First-principles data

Tl2HfO3 (#36)
functional: r2SCAN
formation energy: -2.11 eV atom⁻¹

ThPdSiO (#129)
functional: PBEsol
formation energy: -1.96 eV atom⁻¹

K14Ni8Sn9O32 (#1)
functional: r²SCAN+U
formation energy: -1.68 eV atom⁻¹

SrAl2ThO6 (#155)
functional: r2SCAN
formation energy: -3.54 eV atom⁻¹